Calculated properties

Formula; Case; Functional; Remark; Result
β-trisilicon tetranitride; As substituting for Si (As(Si)), in its lowest form at each charge; HSE06; not checked against measurements; "ΔE_f (q = +1, E_F = E_VBM) at a hydrostatic volume change ΔV/V_0 = -1.5% 59 meV; ΔE_f (q = +1, E_F = E_VBM) at a hydrostatic volume change ΔV/V_0 = +1.5% -58 meV; ΔE_form (-2% biaxial strain, (001) plane, q = +1, E_F at VBM) 152 meV; ΔE_form (+2% biaxial strain, (001) plane, q = +1, E_F at VBM) -142 meV; change in defect formation energy at -1% strain under uniaxial stress along [100] for charge state +1, most favorable orientation, Fermi level at the VBM 17 meV; change in defect formation energy at +1% strain under uniaxial stress along [100] for charge state +1, most favorable orientation, Fermi level at the VBM -23 meV"
bare amorphous InGaZnO4 substrate; "surface Zn atom (bonded to 3 O, and to Cl of the adsorbate; 1.7 Å below the adsorbate-free surface's top heavy atom) beside intact adsorbed InCl3, coverage 0.86 per nm²"; PBEsol ΔSCF on r2SCAN+rVV10 geometries; "its lab check passed, but had no case like this; one small patch, and a learned potential made the glass"; Zn 2p3/2 relative binding energy (substrate line set to zero) 0.48 eV
amorphous oxide with a metal composition of In:Ga:Zn = 5:1:3; "11 O atoms (those within 4 Å of the defect) at interstitial H (charge -1; as H on metal; nearest metals Zn at 1.7 Å, In at 2.0 Å, In at 3.0 Å, Zn at 3.1 Å and In at 3.5 Å)"; r2SCAN; "not checked against measurements; a learned potential made the glass; usually not the lowest form at this charge; without the cell's charged background, about 0.2 eV higher per unit of positive charge"; average initial-state O 1s core-level binding energy shift relative to the same atoms in the defect-free structure -0.19 eV
amorphous SiO2 with 4.1 OH/nm²; "reaction O-H* + Ru(tmm)(CO)3 → O-Ru(CO)3(tmm·H)* (Ru(tmm)(CO)3 = tricarbonyl(trimethylenemethane)ruthenium) at a full inhibitor layer of (3-aminopropyl)triethoxysilane (bound by APTES + H* → SiC7H18NO2* + C2H6O; 1.4 per nm²), 1.45 nm² cell"; HSE06-D3(BJ)//r2SCAN+rVV10; "not checked against measurements; an unconfirmed saddle; one patch of a glass that a learned potential made; the slab has a lower form"; "apparent activation energy relative to the separated reactants 1.35 eV; reaction barrier from the adsorbed state 1.99 eV; TS energy on the inhibited surface relative to that on the uninhibited surface, each at its best site 1.23 eV"
substitutional Si on Al sites at the θ-CuAl2 (112)[1-10] symmetric tilt boundary; 1.21 solute atoms per nm²; PBEsol; "not checked against measurements; may include another fault beside the boundary; a lower structure may exist"; segregation energy from the same sort of site in bulk CuAl2 (negative if bound) at the most stable site -0.03 eV
polar Pca2₁ phase of ZrO2 with 3.12 cat.% Mg and compensating vacancies on 1.56% of O sites; (111) film at -3% biaxial strain, one quasi-random Zr31MgO63 cell, lowest unconstrained path found for polarization reversal in 32 formula units; r2SCAN; "not checked against measurements; the path passes a structure below both polar states"; activation barrier for ferroelectric switching 20.6 meV per formula unit
SiBrCl3 adsorbate on a Si/Ti-terminated (131) slab of C54-type TiSi2 (bulk axes a < b < c); -; detailed balance with unit sticking on rev-vdW-DF2; this method missed its lab check on binding energies; "log10 k_des(200 °C) in s⁻¹ 7.0; log10 k_des(300 °C) in s⁻¹ 8.5; log10 k_des(400 °C) in s⁻¹ 9.6"
Co(0001) with 7.1×10¹⁴ Cl/cm² on its terrace; etch step *CoCl + *Cl → CoCl2(g) (the Co is an adatom, and takes Cl from the terrace), 0.84 nm² cell; rev-vdW-DF2//r2SCAN+rVV10; "not checked against measurements; the open-shell product is less sure; the product is barely a minimum"; E_des(product) 2.02 eV